DFT results

We ran r²SCAN on an unrelaxed geometry taken from a crystal on gaseous BiNi(thd)2(hfac)3 (from the crystal with space group P-1, 2 formula units per primitive cell, an ordered model of a disordered crystal) and found that its relative energy of S = 0, referenced to S = 1 is 178 kJ mol⁻¹.